First-principles data

paraguanajuatite (bismuth selenide), Au substitutional on Bi (AuBi) / DD-RSH-CAM (remark: this charge state isn't settled) / shortest Au–Se bond length, q = +2: 2.51 angstrom / displacement of Au from the lattice site in charge state +2: 0.37 angstrom / shortest Au–Se bond length, q = -2: 2.54 angstrom / displacement of Au from the lattice site in charge state -2: 1.23 angstrom